## B$_{2}$Ir$_{3}$ [Fdd2, orthorhombic], (010) face, film 6.0 angstroms in thickness
HSE06 results
DOS near E$_{F}$ (about ±0.2 eV): 0.515 states/eV per atom

## C$_{2}$NH$_{8}$Br [P2$_{1}$/m, monoclinic], point defect $\mathrm{As_{N}}$, 1 out of 4
HSE06+D3 results
a-axis lattice constant: 4.514 Å
unit-cell edge length b: 6.160 Å
lattice parameter c: 8.833 Å
⟨d$_{NN}$⟩ (dopant site, 3-fold coordination): 1.510 Å
volume change per atom: 6.662 %